{"formula": "RaCrS2", "sg": "P4/nmm", "case": "+4.5% biaxial strain in the (001) plane", "xc": "DFT (PBEsol)", "V/N [Å³ per atom]": 25.9}
{"formula": "monoclinic Sn2VS3Te2Se", "sg": "No. 8", "case": "on the lattice of TaSn2S3Te2Se", "xc": "DFT-LDA", "magnetization M [μ_B/atom]": 0.08}